TlPd2TiO5 (Imma) | r²SCAN | atomic volume: 12.9 Å^3/atom